Compound & Space group & Case & Method & Result \\
\hline
defect chalcopyrite CdGa2Se4 & I-4 & - & vdW-DF2 & E$_f$ -0.61 eV/atom \\
TiNiGa & P$\bar{6}$2m & under biaxial strain of +1% in the (10$\bar{1}$0) plane & DFT (LDA) & near-Fermi-level density of states (DOS, window half-width ≈ 0.2 eV) 0.653 states/eV per atom \\